Simulation summary

Lu-Pa-Rh compound LuPaRh2 (space group P2_1/c) | DFT-r2SCAN | volume per atom: 20.3 Å3/atom
C2H2N2Se (space group Cmcm) | r2SCAN+D4 | volume per atom: 13.2 Å3/atom
Cs2Hg3F6 (cesium mercury fluoride) (space group I4/mmm) | DFT-r2SCAN | volume per atom: 23.4 Å3/atom
Y3S2F2 (space group R-3m) | r2SCAN+rVV10 | volume per atom: 17.8 Å3/atom